DFT results

At the HSE level, the P_{Ge}–V_{Si} pair in zinc-blende SiGe (an ordered alloy, charge 0, spin 1/2, about Cs symmetry, nucleus: Ge with 4 Si at 2.40 to 2.41 Å, 3.99 Å from the atom with the most spin, mean of 2 alike) (remark: the isotropic part lacks core polarization) shows an isotropic ⁷³Ge hyperfine coupling a of -11.0 MHz and an axial ⁷³Ge hyperfine coupling b (A∥ = a + 2b) of -2.27 MHz.